DFT (PBE) run on In3Al2GaP3As3 in Cm, -2% uniaxial strain along [001] finished: volume = 24.9 Å³/atom
SCAN run on Hf2ZrC2N in P3m1, (0001) in-plane biaxial strain of -1.2% finished: density of states within about 0.2 eV of the Fermi level = 0.157 states/eV per atom
DFT (PBE) run on lead(II) selenide in Fm-3m, with the lattice vectors of BaSe finished: shear modulus (Hill average) = 15.32 GPa, Young's modulus (Hill average) = 34.13 GPa, elastic constant C11 = 32.65 GPa, elastic constant C12 = 5.76 GPa, elastic constant C44 = 16.72 GPa, Poisson's ratio (Hill average) = 0.114 [expt.: unstrained PbSe (clausthalite, Fm-3m): Young's modulus 66.9 GPa; unstrained PbSe (rock salt, Fm-3m): shear modulus 25.3 GPa (ultrasonic sound velocity), Poisson's ratio 0.29 (ultrasonic sound velocity)]
DFT (PBEsol) run on HgZnS2 in P3m1, +1.5% uniaxial deformation along [11-20] finished: lattice constant a = 3.942 Å, lattice constant c = 6.559 Å, density = 6.143 g/cm³, mean distance to the nearest neighbour = 2.379 Å, shortest distance from Zn to its first shell of neighbours = 2.313 Å, longest distance from Zn to its first shell of neighbours = 2.393 Å